The (102) surface of RbPbBr3 in Pnma was studied in r2SCAN+rVV10, where its surface formation energy equals 0.22 J/m².

The (20-25) surface of Mo1 N2 Zn1 in P63mc, #186 was studied in r2SCAN+rVV10, where its surface formation energy equals 2.62 J/m².

The (010) surface of As3 Ge1 Si2 in Cm, #8 was studied in r2SCAN+D4, where its surface formation energy equals 1.33 J/m².

Within DFT (PBEsol), the (100) surface of Ge2 Th1 in Cmmm, #65 is found to have a surface formation energy of 1.24 J/m².

Within RPBE, the (10-10) surface of CeCo3Cu2 in P6/mmm is found to have a surface formation energy of 1.37 J/m².

Within r2SCAN+rVV10, the (010) surface of Bi1 Ge1 Tb1 in Cmcm, #63 is found to have a surface formation energy of 0.62 J/m².

The (001) surface of TiMoGe in Pnma was studied in DFT (r2SCAN), where its surface formation energy equals 2.25 J/m².

Within DFT (r2SCAN), the (20-1) surface of Rh2 Si1 Sr2 in C2/c, #15 is found to have a surface formation energy of 0.88 J/m².

Within r2SCAN+rVV10, the (010) surface of Al1 Br48 Sb15 in Cm, #8 is found to have a surface formation energy of 0.19 J/m².

The (103) surface of Ag1 Lu1 Sb2 in P4/nmm, #129 was studied in DFT (r2SCAN), where its surface formation energy equals 0.68 J/m².

The (201) surface of Co1 Ge1 Tm1 in Pnma, #62 was studied in DFT (r2SCAN), where its surface formation energy equals 1.59 J/m².

The (114) surface of Hf1 Nb2 Re1 in Immm, #71 was studied in DFT (r2SCAN), where its surface formation energy equals 2.65 J/m².

Within r2SCAN+rVV10, the (112) surface of Ga2 Sc5 Tl1 in I4/mcm, #140 is found to have a surface formation energy of 1.48 J/m².

The (100) surface of LuAlO3 in Pnma was studied in r2SCAN+rVV10, where its surface formation energy equals 2.01 J/m².

The (001) surface of Sr2GaN in Pnma was studied in DFT (r2SCAN), where its surface formation energy equals 0.67 J/m².

The (100) surface of Ge1 O5 Pb3 in P21, #4 was studied in DFT (r2SCAN), where its surface formation energy equals 0.41 J/m².

Within DFT (r2SCAN), the (0001) surface of kagome CoSn is found to have a surface formation energy of 1.05 J/m².

The (101) surface of Hf1 Sc3 Si8 in Pmm2, #25 was studied in DFT (r2SCAN), where its surface formation energy equals 1.50 J/m².

The (0001) surface of Fe3 Ni13 in P-6m2, #187 was studied in DFT (r2SCAN), where its surface formation energy equals 2.12 J/m².

The (101) surface of B1 Ni1 Rh2 Y1 in P4/mmm, #123 (no spin) was studied in DFT (r2SCAN), where its surface formation energy equals 2.19 J/m².

The (201) surface of Ca7Sc16RhSe32 in P-1 was studied in DFT (r2SCAN), where its surface formation energy equals 0.41 J/m².

Within DFT (r2SCAN), the (211) surface of Os1 Re1 V2 in Fm-3m, #225 is found to have a surface formation energy of 3.42 J/m².

The (210) surface of Cs3 F7 Ir1 in P4/mbm, #127 was studied in DFT (r2SCAN) (remark: may be polar), where its surface formation energy equals 0.22 J/m².

The (210) surface of cubic perovskite BaNbO3 in Pm-3m was studied in r2SCAN+rVV10, where its surface formation energy equals 1.71 J/m².

The (11-20) surface of Bi1 Rh2 Sb1 in P-6m2, #187 was studied in DFT (PBEsol), where its surface formation energy equals 1.19 J/m².

The (110) surface of YNi4Zn8 in I4/mmm (no spin) was studied in DFT (r2SCAN), where its surface formation energy equals 1.49 J/m².

Within DFT (PBEsol), the (110) surface of Ge2 Ni1 Tb1 in Cmcm, #63 (no spin) is found to have a surface formation energy of 1.30 J/m².

The (02-1) surface of Zr9VO20 in P1 was studied in r2SCAN+U, where its surface formation energy equals 1.18 J/m².

The (111) surface of Ir5 Mo1 in Cmmm, #65 was studied in DFT (r2SCAN), where its surface formation energy equals 3.07 J/m².

Within r2SCAN+rVV10, the (20-21) surface of β-Ta2N is found to have a surface formation energy of 3.30 J/m².

The (230) surface of Mn1 O32 Zr15 in P1, #1 was studied in DFT (r2SCAN), where its surface formation energy equals 1.25 J/m².

The (101) surface of CrCd4In7Sn4As16 in I-4 was studied in r2SCAN+rVV10, where its surface formation energy equals 0.76 J/m².